DFT results

| Formula | Case | Theory | Remark | Result |
|---|---|---|---|---|
| vapor-phase oxidative addition (OA) step RhCl(PF₃) + PH₃ → RhH(PH₂)Cl(PF₃) | - | ωB97M-V//ωB97X-D3(BJ) | this method missed its lab check on transition metals' reaction enthalpies; a species has a lower, rearranged form | ΔH$_r$(T = 298 K) -127.0 kJ/mol; ΔG$_{rxn}$ (100 °C, 1 bar) -69.1 kJ/mol; ΔG$_{rxn}$ (200 °C, 1 bar) -53.6 kJ/mol; ΔG$_{rxn}$ (300 °C, 1 bar) -38.3 kJ/mol; ΔG$_{rxn}$ (400 °C, 1 bar) -23.2 kJ/mol |
| gas-phase oxidative addition Ru(tmm)(CO)2 + H2S → RuH(tmm)(SH)(CO)2 | tmm: trimethylenemethane | ωB97M-V//ωB97X-D3(BJ) | this method missed its lab check on transition metals' reaction enthalpies; a species has a lower, rearranged form; a species is a high-lying triplet, not what would really form | ΔH$_r$(T = 298 K) 79.0 kJ/mol; ΔG$_{rxn}$ (100 °C, 1 bar) 126.5 kJ/mol; ΔG$_{rxn}$ (200 °C, 1 bar) 139.2 kJ/mol; ΔG$_{rxn}$ (300 °C, 1 bar) 151.5 kJ/mol; ΔG$_{rxn}$ (400 °C, 1 bar) 163.6 kJ/mol |
| vapor-phase conversion of NiHCl and BH$_3$ into NiH$_2$ and BH$_2$Cl by exchange of ligands | - | r2SCAN-D4//ωB97X-D3(BJ) | not checked against measurements; a ground state's spin is unsure | ΔH$_r$(T = 298 K) 45.5 kJ/mol |
| protolytic elimination of HF from IrF$_6$ + PH$_3$ to form Ir(PH$_2$)F$_5$ in the gas phase | - | PBE0-D3(BJ)//ωB97X-D3(BJ) | the same calculation in ωB97M-V missed its lab check on transition metals' reaction enthalpies; spin-contaminated; a ground state's spin is unsure; a species has a lower, rearranged form; strong spin-orbit coupling is left out | ΔH$_r$(T = 298 K) -80.3 kJ/mol |